Simulation summary

Cd2SbBr2 [P2_1]; r2SCAN; rigidity modulus 11 GPa; Young modulus 29 GPa